First-principles data

Task: estimate the RPA@r2SCAN result for trigonal Mg2BaO3 in P-3m1, trigonal.
Answer: energy of formation -2.65 eV/atom

Task: estimate the LDA result for tetragonal In6ZrLi in P4/mmm, tetragonal.
Answer: energy of formation -0.24 eV/atom